Computed values

crystal & symmetry & case & method & separation of the hafnium–sulfur neighbours most extended by the load at 12.5% applied tensile strain [Å] \\
\hline
HfS2 & P-3m1 & 1T polytype, in tension along [10-10], other stresses relaxed & r2SCAN+rVV10 & 2.688 \\